DFT results

According to MS2, Ti2TaGe2 [P4/mbm] has a density of states within about 0.4 eV of the Fermi level of 0.483 states/eV per atom. At the DFT (PBEsol) level, an arsenic substitutional on germanium in MnGaGe [P4/nmm] (substituted fraction x = 1/8) shows a density of states within about 0.4 eV of the Fermi level of 0.607 states/eV per atom, a spin polarisation near the Fermi level of -45.94 %, a net spin moment of the cell of 12.01 μB and a largest spin moment on one atom of 1.701 μB. According to MVS, P substituting for C in Ta2CSeTe [P3m1] (1 in 7) has a density of states within about 0.4 eV of the Fermi level of 0.239 states/eV per atom. At the HSE06 hybrid DFT level, a mercury substitutional on copper in LaCuO₃ [R3̄c] (substituted fraction x = 1/8) (remark: doubtful: the cells may differ in a second way, such as a distortion that only some of them made, so their differences needn't come from the stated change) shows a density of states within about 0.4 eV of the Fermi level of 0.123 states/eV per atom. At the HSEsol level, a neutral vacancy on the palladium sublattice (site 4 of 4) in YNb₂Pd₉ [I4/mmm] (supercell size: 24 atoms) shows a density of states within about 0.4 eV of the Fermi level of 0.333 states/eV per atom. At the OFR2 level, HfW₂RuO₈ [Cmm2] shows a density of states within about 0.4 eV of the Fermi level of 0.338 states/eV per atom. At the r2SCAN+SOC level, a neutral vacancy on the vanadium sublattice in VTa₄NbC₆ [P3̄m1] (supercell size: 48 atoms) shows a density of states within about 0.4 eV of the Fermi level of 0.333 states/eV per atom. At the r2SCAN meta-GGA level, a manganese substitutional on iron (4-fold site) in Fe₃B₂ [P4/mbm] (substituted fraction x = 1/24) shows a density of states within about 0.4 eV of the Fermi level of 0.394 states/eV per atom, a spin polarisation near the Fermi level of -23.69 %, a net spin moment of the cell of 57.88 μB and a largest spin moment on one atom of 3.031 μB. At the HSE03 level, HfTi7N8 [Cmmm] shows a density of states within about 0.4 eV of the Fermi level of 0.355 states/eV per atom. At the HSE06 hybrid DFT level, a neutral nitrogen interstitial in Nb₃WAl₂C₂ [P3m1] (supercell size: 32 atoms) shows a density of states within about 0.4 eV of the Fermi level of 0.300 states/eV per atom. According to r2SCAN+rVV10, P substituting for In in Bi2Te3-type In2Te3 [R-3m] (1 in 14) has a density of states within about 0.4 eV of the Fermi level of 0.135 states/eV per atom. According to r2SCAN meta-GGA, LaCu₂Al₃ [P6/mmm] has a density of states within about 0.4 eV of the Fermi level of 0.287 states/eV per atom.